Zr$_2$SrBaO$_6$ (Fm$\bar{3}$m, No. 225) | DFT-PBEsol | atomic volume: 14.4 Å³/atom
Ti$_2$La$_3$N$_3$O$_4$ (I$\bar{4}$m2, No. 119), at 8 gigapascals | DFT-r2SCAN | calculated minimum direct band gap: 1.331 eV
NaLaPb2O6 (I-42m), on the lattice of NaLaTi2O6 | DFT-PBE | CBM effective mass: 0.25 mₑ
AlSb (F-43m), -1.5% biaxial strain in the (001) plane | DFT (LDA) | strain-induced change in total energy: 3.635 meV/atom | mean in-plane stress σ$_∥$ (positive = tensile): -1.325 GPa